r2SCAN+rVV10 run on olivine-type Mg2SnSe4, silver interstitial (Ag_i) finished: change of the cell's net moment with one Ag atom added = 0.00 μB